La₂Pd₂Al₃GaGe₂ (C2) was studied in mBEEF (remark: doubtful: it includes the strain energy of another functional's geometry), where its mixing energy relative to LaPdGa₂Ge and LaPdAl₂Ge in the Imm2 structure equals 13.94 meV/atom. LaPdAlGaGe (C2) was studied in SevenNet-0 (machine-learned potential), where its mixing energy relative to LaPdGa₂Ge and LaPdAl₂Ge in the Imm2 structure equals 6.817 meV/atom.